BSbO4 (space group #152) by SevenNet-0 (machine-learned potential) -> lowest zone-centre optic mode frequency (negative when imaginary) 49.88 cm-1
ZrCuLiS3 (space group #63) by PET-OMat-S (machine-learned potential) -> lowest zone-centre optic mode frequency (negative when imaginary) -38.42 cm-1